r2SCAN predicts that K3Zn2F9 [P-3m1] has a reflectance (λ = 450 nm) of 4 %, a reflectance (λ = 550 nm) of 1 %, a reflectance (λ = 633 nm) of 9 % and a reflectance (λ = 650 nm) of 11 %.
r2SCAN gives InMnPt2 [No. 139] a reflectance (λ = 450 nm) of 48 %, a reflectance (λ = 550 nm) of 51 %, a reflectance (λ = 633 nm) of 54 % and a reflectance (λ = 650 nm) of 55 %.
r2SCAN predicts that BaPd3Pt2 [No. 191] has a reflectance (λ = 450 nm) of 58 %, a reflectance (λ = 550 nm) of 58 %, a reflectance (λ = 633 nm) of 63 % and a reflectance (λ = 650 nm) of 63 %.
r2SCAN gives PtSn3Y [No. 107] a reflectance (λ = 450 nm) of 60 %, a reflectance (λ = 550 nm) of 64 %, a reflectance (λ = 633 nm) of 62 % and a reflectance (λ = 650 nm) of 62 %.